Calculated properties

GGA-PBE predicts that the (100) surface of Pd2GeSi in Pmn21 (5.2 Å film) has a density of states within about 0.2 eV of the Fermi level of 0.400 states/eV per atom.

PW91 gives the (0 1 0) facet of monoclinic ordered Hf0.5Zr0.5N in C2/m (4.8 Å film) a density of states within about 0.2 eV of the Fermi level of 0.663 states/eV per atom.